First-principles data

| Formula | Symmetry | Case | Method | Remark | ⁸⁹Y isotropic hyperfine coupling constant [MHz] | ⁸⁹Y dipolar hyperfine coupling constant T (A∥ = A_iso + 2T) [MHz] |
|---|---|---|---|---|---|---|
| cubic Y2O3 | - | oxygen vacancy complexed with an aluminum-for-yttrium substitution (V_O–Al_Y), charge -1, spin 1/2, on the Y site with 6 O at a mean 2.28 Å, about C1 symmetry, nucleus: Y with 5 O at 2.18 to 2.34 Å, 4.12 Å from the atom with the most spin | r2SCAN on HSE06 geometries | hardly checked against measurements for such a metal; the orbital term is left out, and may be large; the isotropic part lacks core polarization | -78.1 | -6.10 |
| ordered Hf0.5Zr0.5O2 | Pc | yttrium-for-zirconium substitution complexed with a gallium-for-hafnium substitution (Y_Zr–Ga_Hf), polar orthorhombic phase, Hf and Zr in alternate (001) planes, charge -1, spin 1/2, about C1 symmetry, nucleus: Y with 8 O at 2.13 to 3.05 Å, part of the defect, 2.42 Å from the atom with the most spin | PBEsol on HSE06 geometries | this charge is never the stable one; the isotropic part lacks core polarization | 0.79 | -0.51 |